Fe4Co8Al3P (Pm-3m, No. 221)
functional: r2SCAN meta-GGA
bulk modulus B: 211 GPa